| compound | case | functional | remark | result |
|---|---|---|---|---|
| two H at a single O vacancy site in amorphous In Ga Zn oxide with In, Ga and Zn in the atomic ratio 3:1:2 | - | DD-PBE0 | a learned potential made the glass; not checked against measurements | standard deviation over sites of the lowest single-hop barrier (charge 0, H moves among the metals) 0.22 eV |
| SiH3N(CH3)2 on Si-terminated TaSi2(10-12) with 3.9 preadsorbed N(CH3)2 per nm² | slab cell with a surface area of 1.53 nm² | RPBE//rev-vdW-DF2 | the same calculation in rev-vdW-DF2 missed its lab check on clean surfaces; an adsorbed state may be short-lived; it may split as it lands | adsorption energy (negative if bound) 0.32 eV |